Sc2TeSe2 (space group Immm), at 600 K / r²SCAN+rVV10 / force from third-order IFCs as % of that from second-order IFCs at classical thermal displacements: 26 / four-phonon percentage of the total scattering rate of heat-carrying phonons: 22 / wave-like tunneling share of κL in percent: 7